First-principles data

Formula  Space group  Case  Functional  Remark  Result  observed
Tm₂Sn₂O₇  Fd-3m  -  r2SCAN meta-GGA  -  G 107 GPa; tensile modulus 271 GPa  -
Na4SiO4  P-1  -  r2SCANh  -  calculated smallest direct band-gap energy Eg,dir 4.94 eV; density ρ 2.71 g/cm^3; formation energy with respect to competing phases -72 meV/atom  density 2.5 g/cm³
Ba₂₄Si₇O₃₆(PO₄)  I-4m2  -  r2SCAN0  -  formation enthalpy -3.14 eV atom⁻¹  -
HfCuGe  I4/mmm  -  r2SCAN, for its lowest face  -  γs 1.55 J/m2; electron work function 4.55 eV  -
Fe₂Co₄GaSi  R-3m  -  r2SCAN meta-GGA  71% if the elements aren't told apart  Wulff area fraction of the main facet family 36 %  -
MgHgZn₂Se₄  I-42m  -  r2SCAN meta-GGA  -  magnetic moment 0.00 μB per atom  -
CoCr2Se4  C2/m  (20-1) surface  HSE06, as a correction to r2SCAN+rVV10  -  ionization energy (HSE06) 5.63 eV; HSE06 electron affinity of the most stable surface 4.37 eV  -
CsSrP  P4/nmm  -  r2SCAN meta-GGA  -  magnetic moment 0.00 μB per atom  -
MgSn₂O₅  Cmcm  tin-site antimony  r2SCAN, against HSE06's band edges  -  donor ionization energy 0.28 eV; ionization energy of the deepest defect level, measured from the nearer band edge 0.28 eV  -
TaFe₂B₂  Pmc2₁  (1 1 2) slab  r2SCAN meta-GGA  -  surface formation energy 2.87 J/m2  -
La₁₂Sb₃AsO₂₈  C2/m  -  r2SCANh  -  volume 14.7 Å³ per atom  -
Al7Ge8SbO28  P1  -  HSE06 hybrid DFT  -  calculated smallest direct band-gap energy Eg,dir 4.83 eV; bandgap calculated with spin–orbit coupling (SOC) 4.63 eV; density ρ 4.32 g/cm^3; formation energy with respect to competing phases 48 meV/atom  -
Ho₆WO₁₂  R-3  (0001) slab  G0W0@r2SCAN, with the vacuum from r2SCAN  4f levels left out  electron affinity from one-shot GW 2.56 eV; ionisation potential of the most stable crystal face from one-shot GW 7.65 eV  -
Pt6Cu5In  C2/m  slab: large  RPBE  -  RPBE ΔΔE_ads (O − OOH) -2.76 eV  -
ScWSi  Pnma  (001) surface  r2SCAN meta-GGA  -  surface formation energy 2.40 J/m2  -
Ga₂SnO₄  Ama2  -  r2SCAN meta-GGA  -  hole polaron level depth (ε_pol − E_VBM) 1.97 eV; STH binding energy 0.90 eV  -